Simulation summary

According to r2SCAN+rVV10 with HSE06 band edges, the rhombohedral GeTe(11-20)/rhombohedral LaAlO3(11-20) interface has a valence band step from LaAlO3 to GeTe of 3.47 eV and a conduction band step from LaAlO3 to GeTe of -1.07 eV.
According to r2SCAN+rVV10 with HSE06 band edges, the rhombohedral InSe(0001)/tetragonal ZrO2(101) interface has a valence band step from ZrO2 to InSe of 2.53 eV and a conduction band step from ZrO2 to InSe of -2.04 eV.
At the r2SCAN+rVV10 with HSE06 band edges level, the rhombohedral Cs2O(0001)/rhombohedral BaB2O4(11-20) interface shows a valence band step from BaB2O4 to Cs2O of 3.02 eV and a conduction band step from BaB2O4 to Cs2O of -1.44 eV.
According to r2SCAN+rVV10 with HSE06 band edges, the orthorhombic BaCu4S3(010)/InSe(0001) [P-6m2] interface has a valence band step from InSe to BaCu4S3 of 0.89 eV and a conduction band step from InSe to BaCu4S3 of 0.65 eV.
At the r2SCAN+rVV10 with dielectric-dependent hybrid r2SCAN band edges level, the tetragonal CdSnP2(100)/tetragonal MgGeAs2(100) interface, fit 2 (remark: not checked against measurements) shows a valence band step from MgGeAs2 to CdSnP2 of 0.02 eV and a conduction band step from MgGeAs2 to CdSnP2 of -0.38 eV.
According to r2SCAN+rVV10 with HSE06 band edges, the rhombohedral Ca2Pt3O8(0001)/4H SiC(0001)A interface has a valence band step from SiC to Ca2Pt3O8 of -0.59 eV and a conduction band step from SiC to Ca2Pt3O8 of -0.77 eV.
According to r2SCAN+rVV10 with HSE06 band edges, the hexagonal SrCuAs(10-12)/orthorhombic BeAl2O4(100) interface has a valence band step from BeAl2O4 to SrCuAs of 4.32 eV and a conduction band step from BeAl2O4 to SrCuAs of -3.56 eV.
According to r2SCAN+rVV10 with HSE06 band edges, the rhombohedral LaAlO3(0001)/cubic Li2O(111) interface has a valence band step from Li2O to LaAlO3 of -1.70 eV and a conduction band step from Li2O to LaAlO3 of -3.12 eV.
According to r2SCAN+rVV10 with HSE06 band edges, the cubic BP(111)A/cubic GaN(111)B interface, fit 4 (remark: not checked against measurements) has a valence band step from GaN to BP of 1.96 eV and a conduction band step from GaN to BP of 0.90 eV.
In the lab, the interface of ZnSe with CuGaSe2 shows a valence band offset of 0.6 eV (in size, core-level XPS). At the r2SCAN+rVV10 level, the cubic ZnSe(110)/tetragonal CuGaSe2(110) interface shows a valence band step from CuGaSe2 to ZnSe of -0.95 eV.
At the r2SCAN+rVV10 with HSE06 band edges level, the orthorhombic CsO(010)/trigonal HfS2(0001) interface shows a valence band step from HfS2 to CsO of 0.94 eV and a conduction band step from HfS2 to CsO of 2.32 eV.
At the r2SCAN+rVV10 with HSE06 band edges level, the orthorhombic YAlO3(100)/orthorhombic GdAlO3(100) interface (remark: 4f levels left out) shows a valence band step from GdAlO3 to YAlO3 of -0.26 eV and a conduction band step from GdAlO3 to YAlO3 of 0.26 eV.
According to r2SCAN+rVV10 with HSE06 band edges, the cubic MgTe2(110)/monoclinic As2Te3(001) interface has a valence band step from As2Te3 to MgTe2 of -0.22 eV and a conduction band step from As2Te3 to MgTe2 of 0.85 eV.
As measured, the interface of CdTe with CdS has a valence band offset of 0.94 eV (in size) and a conduction band offset of 0.03 eV (CdTe's edge is the higher, approximate, actual solar-cell interface). According to r2SCAN+rVV10 with HSE06 band edges, the hexagonal CdS(11-20)/cubic CdTe(110) interface has a valence band step from CdTe to CdS of -1.01 eV and a conduction band step from CdTe to CdS of -0.11 eV.
According to HSE, the cubic InP(110)/tetragonal CuInSe2(110) interface has a valence band step from CuInSe2 to InP of -0.23 eV.
At the r2SCAN+rVV10 with HSE06 band edges level, Fm-3m CdO(100) on P63/mmc MoS2(0001) shows a valence band step from MoS2 to CdO of 0.02 eV and a conduction band step from MoS2 to CdO of -0.55 eV.
At the r2SCAN+rVV10 with HSE06 band edges level, the tetragonal AlInP2(001) [zincblende (100)]/tetragonal ZrO2(001) interface shows a valence band step from ZrO2 to AlInP2 of 3.70 eV and a conduction band step from ZrO2 to AlInP2 of 0.19 eV.
According to r2SCAN+rVV10 with HSE06 band edges, the orthorhombic InS(101)/rhombohedral B6As(01-12) interface has a valence band step from B6As to InS of 0.29 eV and a conduction band step from B6As to InS of -1.21 eV.
According to r2SCAN+rVV10 with HSE06 band edges, the 4H SiC(10-10)/tetragonal MgF2(110) interface has a valence band step from MgF2 to SiC of 5.86 eV and a conduction band step from MgF2 to SiC of -0.63 eV.
According to r2SCAN+rVV10 with HSE06 band edges, the tetragonal SnO2(100)/cubic ScN(100) interface has a valence band step from ScN to SnO2 of -2.60 eV and a conduction band step from ScN to SnO2 of -0.67 eV.
At the r2SCAN+rVV10 with HSE06 band edges level, R3m BaTiO3(11-20) on P21/c SrNb2O6(010) shows a valence band step from SrNb2O6 to BaTiO3 of 0.43 eV and a conduction band step from SrNb2O6 to BaTiO3 of -0.42 eV.
According to r2SCAN+rVV10 with HSE06 band edges, the orthorhombic RbO(001)/orthorhombic SrZnO2(001) interface has a valence band step from SrZnO2 to RbO of 2.56 eV and a conduction band step from SrZnO2 to RbO of 2.20 eV.
According to r2SCAN+rVV10 with HSE06 band edges, the cubic AlP(110)/tetragonal CuAlSe2(110) interface has a valence band step from CuAlSe2 to AlP of -0.37 eV.
At the r2SCAN+rVV10 with HSE06 band edges level, R-3m NaLuS2(10-14) on P4/nmm SnO(001) shows a valence band step from SnO to NaLuS2 of -1.19 eV and a conduction band step from SnO to NaLuS2 of 1.82 eV.
According to r2SCAN+rVV10 with dielectric-dependent hybrid r2SCAN band edges, the tetragonal Ga2AsP(112) [zincblende (110)]/tetragonal InGaP2(112) [zincblende (110)] interface, fit 2 (remark: not checked against measurements) has a valence band step from InGaP2 to Ga2AsP of 0.19 eV and a conduction band step from InGaP2 to Ga2AsP of 0.13 eV.
Experimentally, the interface of MoTe2 with CdS (wurtzite) has a valence band offset of 0.9 eV (MoTe2's edge is the higher, textured CdS(0001) film on MoTe2(0001), photoemission). At the r2SCAN+rVV10 with HSE06 band edges level, P63/mmc MoTe2(0001) on P63mc CdS(10-10) shows a valence band step from CdS to MoTe2 of 1.18 eV and a conduction band step from CdS to MoTe2 of 0.20 eV.
At the r2SCAN+rVV10 with HSE06 band edges level, the tetragonal LaCuOSe(102)/cubic SrTiO3(100) interface shows a valence band step from SrTiO3 to LaCuOSe of 2.18 eV and a conduction band step from SrTiO3 to LaCuOSe of 1.47 eV.
According to r2SCAN+rVV10 with HSE06 band edges, the cubic MgSe(100)/tetragonal PdSe(001) interface has a valence band step from PdSe to MgSe of -0.52 eV and a conduction band step from PdSe to MgSe of 1.11 eV.
At the r2SCAN+rVV10 with HSE06 band edges level, the tetragonal ZrSiO4(110)/tetragonal Ca4As2O(001) interface shows a valence band step from Ca4As2O to ZrSiO4 of -4.82 eV and a conduction band step from Ca4As2O to ZrSiO4 of -0.19 eV.
According to r2SCAN+rVV10 with HSE06 band edges, Cmc21 Sr2Nb2O7(010) on P-4m2 AlInP2(100) [zincblende (110)] has a valence band step from AlInP2 to Sr2Nb2O7 of -3.72 eV and a conduction band step from AlInP2 to Sr2Nb2O7 of -1.85 eV.
At the r2SCAN+rVV10 with HSE06 band edges level, the cubic ZnTe(110)/cubic Na3OCl(110) interface shows a valence band step from Na3OCl to ZnTe of 2.00 eV and a conduction band step from Na3OCl to ZnTe of 0.37 eV.
According to r2SCAN+rVV10 with HSE06 band edges, the tetragonal MgGeP2(101)/tetragonal AgAlS2(101) interface, fit 2 (remark: this method missed its lab check) has a valence band step from AgAlS2 to MgGeP2 of 0.45 eV and a conduction band step from AgAlS2 to MgGeP2 of -0.65 eV.